α-cristobalite SiO$_{2}$(101) with a single-silanol density of 4.9 nm⁻², band of the O-H stretch of hydrogen-bonded OH bonded to Si (mixed with the O-H stretch of hydrogen-bonded OH bonded to Ge; the lower in wavenumber of 2 such; one mode per cell) at the reacting site before the step Ge-O-H* + HfCl4 → Ge-O-HfCl3* + HCl (earlier: GeCl4 binds at O-H and loses Cl as HCl, then H2O replaces the grafted group's Cl with OH, releasing HCl (three times)), computational cell 1.6 nm² in area by r2SCAN+rVV10 (remark: not checked against measurements) → out-of-plane IR intensity per cell 98 km/mol